First-principles data

| Formula | Symmetry | System | Theory | Remark | Result |
|---|---|---|---|---|---|
| non-crystalline In–Ga–Zn oxide with [In]:[Ga]:[Zn] = 1:1:2 | - | O atom (bonded to 1 Ga and 2 Zn at 1.81 to 2.00 Å), pristine, quenched model 3 | r2SCAN with semicore states | such values missed their lab check; a learned potential made the glass | electric quadrupole coupling constant C_Q of the O-17 nucleus 4.16 MHz |
| Cu(111) slab with a NH$_{3}$ adsorbate layer | - | surface cell area 0.9 nm² | rev-vdW-DF2 | - | work function of the adsorbate-covered surface at 4.4 per nm² 2.70 eV; Bader net charge per adsorbed species (mean) at 4.4/nm² 0.00 e; work function of the adsorbate-covered surface at 6.7 per nm² 2.60 eV; Bader net charge per adsorbed species (mean) at 6.7/nm² -0.05 e |
| non-crystalline In–Ga–Zn oxide with [In]:[Ga]:[Zn] = 3:1:2 | - | 12 Ga atoms, pristine, quenched model 4 | r2SCAN meta-GGA | such values missed their lab check; a learned potential made the glass | absolute gallium-71 quadrupolar coupling C_Q averaged over all gallium atoms 16.4 MHz; average absolute ⁷¹Ga NQCC (C_Q) across the 9 sites bonded to 4 O atoms 15.4 MHz; average absolute ⁷¹Ga NQCC (C_Q) across the 3 sites bonded to 5 O atoms 19.2 MHz |
| a-InGaZnO$_{4}$ at a low density of 5.53 g/cm³ | - | O atom (bonded to 1 In and 2 Ga; 2.97 Å from the defect) at an O vacancy holding two H (charge +2; as one H on metal and a hydroxyl; the missing O was bonded to 1 In and 2 Ga; nearest metals Ga at 1.7 Å, In at 2.2 Å, Ga at 2.5 Å, Zn at 3.0 Å and Ga at 3.5 Å) | r2SCAN meta-GGA | not checked against measurements; a learned potential made the glass; without the cell's charged background, about 0.2 eV higher per unit of positive charge; with the core hole its sign may differ | initial-state ΔBE(O 1s) vs. the O mean in the defect-free film 0.12 eV; initial-state O 1s core-level binding energy shift relative to the same atom in the defect-free structure 0.05 eV |
| gas-phase dissociation Ir(thd)(CO)⁺ → Ir(thd)⁺ + CO | - | thd: 2,2,6,6-tetramethyl-3,5-heptanedionato | ωB97M-V//ωB97X-D3(BJ) | not checked against measurements; far from the other functionals | D(0 K) 2.30 eV |
| non-crystalline In–Ga–Zn oxide with [In]:[Ga]:[Zn] = 10:1:1 | - | In atom (bonded to 5 O; 3.31 Å from the defect) at interstitial H (charge -1; as H on metal; nearest metals In at 1.9 Å, In at 2.2 Å, In at 2.6 Å, In at 3.2 Å and In at 3.3 Å) | LAK on r2SCAN geometries | such values missed their lab check, which had only other elements; a learned potential made the glass; usually not the lowest form at this charge | ¹¹⁵In nuclear quadrupole coupling constant (C_Q) -267 MHz |
| amorphous SiO$_{2}$ containing one OH for every six silicon atoms (simulated as Si$_{36}$O$_{75}$H$_{6}$) | - | reaction Si-OH + NH3 → Si-NH2 + H2O of one molecule with one Si-OH bond, mean value for 3 representative bonds | PBE0-D3(BJ) on r2SCAN+rVV10 geometries | the same calculation in r2SCAN+rVV10 missed its lab check on reaction energies; the glass is a bond-switching model | ΔE$_{rxn}$ (vs. free molecule + empty glass, by-product removed to the gas phase, negative = favourable) 0.41 eV |
| clean α-Al$_{2}$O$_{3}$(0001) slab | - | N atom (in C4H12NSi; bonded to 2 C and Si, and to Al of the surface) of reacted SiMe2(NMe2)2 (split into C4H12NSi (on Al and O) and C2H6N (on Al)), surface concentration Γ = 0.73 nm⁻² | r2SCAN ΔSCF on r2SCAN+rVV10 geometries | its lab check passed, but had no case like this; other products may be lower | N 1s core-electron binding energy (CEBE) from the adsorbate-free substrate's vacuum level on a scale anchored to one measured line 404.63 eV |
| gas-phase reaction Zn(C2H5)Cl → ZnCl + C2H5 | - | - | RPBE//PBE0-D3(BJ) | not checked against measurements | reaction enthalpy at 298 K 252.1 kJ/mol |
| a-SiCN:H with 21 at.% H (modeled as Si$_{46}$N$_{32}$C$_{26}$H$_{28}$) | - | one HF molecule | transition-state theory on r2SCAN+rVV10 | not checked against measurements; the glass is a bond-switching model; may hold only below about 10^-1 Pa; for the intact gas, which may also react with the glass; may be too low, as a cell with no path isn't counted; uncertain by an order of magnitude or more; a real film may be far more permeable; in some cells the gas reacts beyond the saddle, or one of the path's saddles is unconfirmed, so the barrier may be too low | log10 of the permeability coefficient in mol/(m·s·Pa) at infinite dilution and 25 °C, median over 3 simulation cells -21.0 |
| h-BN | P63/mmc | C on B's site next to interstitial H, at the measured lattice, charge 0, C3v symmetry, local vibrational mode: the only one, mainly a stretch of C-H | GGA-PBEsol | - | harmonic frequency ω 2976 cm^-1 |
| gaseous SbI⁻ | - | doublet, anion of: antimony monoiodide | ωB97X-D3(BJ) | - | antimony–iodine distance 2.764 Å |